{"formula": "Ru solute at the Σ13(320)[001] symmetric tilt grain boundary of fcc Cu", "case": "sitting substitutionally on Cu positions, solute excess counted as 1.45 solute atoms per nm²", "xc": "DFT (LDA)", "remark": "the functionals differ on the solute's moment", "Ru solute magnetic moment [Bohr magnetons]": 0.00}